| Compound | Symmetry | Method | Result |
|---|---|---|---|
| Ca2Ni3Ga intermetallic | P6_3/mmc, no. 194 | r²SCAN | Ca 3d projected DOS at the Fermi level (states/eV per Ca atom) 0.36; Ni 3d projected DOS at the Fermi level (states/eV per Ni atom) 0.51; Ga 4s projected DOS at the Fermi level (states/eV per Ga atom) 0.056; Ga 4p projected DOS at the Fermi level (states/eV per Ga atom) 0.61 |
| AgInAlSe4 | I-4 | r2SCAN+rVV10 | Ag 4d projected DOS at the Fermi level (states/eV per Ag atom) 0.80; In 5s projected DOS at the Fermi level (states/eV per In atom) 0.010; In 5p projected DOS at the Fermi level (states/eV per In atom) 0.10; Al 3p projected DOS at the Fermi level (states/eV per Al atom) 0.045; Se 4p projected DOS at the Fermi level (states/eV per Se atom) 1.27 |
| NiCu3 | Fm-3m | r²SCAN | Ni 3d projected DOS at the Fermi level (states/eV per Ni atom) 0.74; Cu 3d projected DOS at the Fermi level (states/eV per Cu atom) 0.11 |
| vanadium manganese germanide (V2Mn3Ge2) | R3m, no. 160 | r²SCAN | V 3d projected DOS at the Fermi level (states/eV per V atom) 0.58; Mn 3d projected DOS at the Fermi level (states/eV per Mn atom) 0.66; Ge 4s projected DOS at the Fermi level (states/eV per Ge atom) 0.023; Ge 4p projected DOS at the Fermi level (states/eV per Ge atom) 0.27 |
| calcium europium molybdenum oxide (CaEu2MoO6) | P2_1/c, no. 14 | r²SCAN | Ca 3d projected DOS at the Fermi level (states/eV per Ca atom) 0.028; Eu 5d projected DOS at the Fermi level (states/eV per Eu atom) 0.026; Eu 4f projected DOS at the Fermi level (states/eV per Eu atom) 1.64; Mo 4d projected DOS at the Fermi level (states/eV per Mo atom) 0.39; O 2p projected DOS at the Fermi level (states/eV per O atom) 0.038 |
| ordered MgIn4.5Ga0.5 | P4/mmm, no. 123 | r²SCAN | In 5s projected DOS at the Fermi level (states/eV per In atom) 0.13; In 5p projected DOS at the Fermi level (states/eV per In atom) 0.29; Ga 4s projected DOS at the Fermi level (states/eV per Ga atom) 0.15; Ga 4p projected DOS at the Fermi level (states/eV per Ga atom) 0.31 |
| yttrium rhodium platinum germanide (Y2RhPt3Ge4) | P-4m2, no. 115 | r²SCAN | Y 4d projected DOS at the Fermi level (states/eV per Y atom) 0.74; Rh 4d projected DOS at the Fermi level (states/eV per Rh atom) 0.66; Pt 5d projected DOS at the Fermi level (states/eV per Pt atom) 0.28; Ge 4s projected DOS at the Fermi level (states/eV per Ge atom) 0.067; Ge 4p projected DOS at the Fermi level (states/eV per Ge atom) 0.33 |
| lanthanum gallium silicide (La2GaSi) | Amm2, no. 38 | r²SCAN | La 5d projected DOS at the Fermi level (states/eV per La atom) 0.69; La 4f projected DOS at the Fermi level (states/eV per La atom) 0.054; Ga 4s projected DOS at the Fermi level (states/eV per Ga atom) 0.013; Ga 4p projected DOS at the Fermi level (states/eV per Ga atom) 0.26; Si 3p projected DOS at the Fermi level (states/eV per Si atom) 0.10 |
| CaRuIrGa2 | P4/nmm | r²SCAN | Ca 3d projected DOS at the Fermi level (states/eV per Ca atom) 0.17; Ru 4d projected DOS at the Fermi level (states/eV per Ru atom) 0.88; Ir 5d projected DOS at the Fermi level (states/eV per Ir atom) 0.37; Ga 4s projected DOS at the Fermi level (states/eV per Ga atom) 0.049; Ga 4p projected DOS at the Fermi level (states/eV per Ga atom) 0.27 |
| ScHf2Pt9 intermetallic | P4/mmm, no. 123 | r²SCAN | Sc 3d projected DOS at the Fermi level (states/eV per Sc atom) 0.043; Hf 5d projected DOS at the Fermi level (states/eV per Hf atom) 0.058; Pt 5d projected DOS at the Fermi level (states/eV per Pt atom) 0.38 |
| zirconium cobalt boride (ZrCo3B) | Pm-3m, no. 221 | r²SCAN | Zr 4d projected DOS at the Fermi level (states/eV per Zr atom) 0.050; Co 3d projected DOS at the Fermi level (states/eV per Co atom) 0.40; B 2p projected DOS at the Fermi level (states/eV per B atom) 0.049 |
| ScNiRhIn intermetallic | F-43m, no. 216 | r²SCAN | Sc 3d projected DOS at the Fermi level (states/eV per Sc atom) 0.50; Ni 3d projected DOS at the Fermi level (states/eV per Ni atom) 0.98; Rh 4d projected DOS at the Fermi level (states/eV per Rh atom) 0.70; In 5s projected DOS at the Fermi level (states/eV per In atom) 0.036; In 5p projected DOS at the Fermi level (states/eV per In atom) 0.48 |